Simulation summary

rhombohedral NpUCl<sub>6</sub> (R-3)
functional: r²SCAN+U
net moment: 0.88 μB per atom

trigonal Ga<sub>3</sub>NaO<sub>2</sub>F<sub>6</sub> (P-3m1)
functional: DFT-r2SCAN
nearest neighbours (Ga–O): 1.89 Å
nearest neighbours (Ga–F): 1.98 Å
nearest neighbours (Na–F): 2.28 Å

Ca4AgIn12 (Im-3m)
functional: DFT-r2SCAN
plasma frequency: 4.84 eV
rms Fermi velocity: 6.70 ×10⁵ m/s
resistivity times mean free path: 15.5 ×10⁻¹⁶ Ω m²

monoclinic La<sub>3</sub>PSe<sub>2</sub> (C2/m)
functional: r²SCAN+rVV10
permittivity at 633 nm (ε1): 2.1
permittivity at 633 nm (ε2): 1.4

Fr2NaAsF6 (Fm-3m)
functional: DFT-r2SCAN
computed least direct gap: 5.10 eV
computed band gap with spin-orbit coupling: 4.93 eV
computed least direct gap with spin-orbit coupling: 5.07 eV

orthorhombic ZnPdMg (Imma)
functional: DFT-r2SCAN
bulk modulus: 107 GPa

monoclinic Sc<sub>5</sub>GeS<sub>5</sub> (C2/m)
functional: DFT-r2SCAN
unscreened plasma energy of free electrons: 2.95 eV
least unscreened plasma energy over polarisations: 2.69 eV
lowest plasmon: 0.97 eV
width of clear window above plasmon: 0.11 eV
sunlight absorbed by an opaque piece: 67 %
daylight through a 10 nm film: 51 %

orthorhombic AgSb<sub>2</sub>Te<sub>3</sub> (Immm)
functional: r²SCAN+rVV10
resistivity times mean free path along worst axis: 28.1 ×10⁻¹⁶ Ω m²

C6H4Cl2N2Ni (Pnma)
functional: r²SCAN+rVV10
field gradient Vzz (Ni): -3.14 ×10²¹ V/m²
field gradient's asymmetry (Ni): 0.07
quadrupole coupling size (Ni): 12.3 MHz
highest NQR line (Ni): 6.16 MHz

NaTaO3 (Cmcm)
functional: r²SCAN shifted to the HSE06 gap
refractive index at 589 nm (along a): 2.14
refractive index at 589 nm (along b): 2.14
refractive index at 589 nm (along c): 2.13

tetragonal HfRb<sub>2</sub>Br<sub>2</sub>Cl<sub>4</sub> (I4/mmm)
functional: DFT-r2SCAN
r2SCAN gap without the coupling: 3.98 eV

tetragonal AlNi<sub>9</sub>Hf<sub>2</sub> (P4/mmm)
functional: DFT-r2SCAN
resistivity times mean free path along worst axis: 43.2 ×10⁻¹⁶ Ω m²
spin polarisation of current: 6 %